| formula | space group | system | theory | remark | nearest-neighbour Na–S distance, charge state -1 [Å] |
|---|---|---|---|---|---|
| triclinic ordered GeSe0.25S0.75 | #2 | Na interstitial (Na(i)), chemically ordered alloy | DD-RSH-CAM | the guest may have taken a host atom's site; this charge state isn't settled | 2.72 |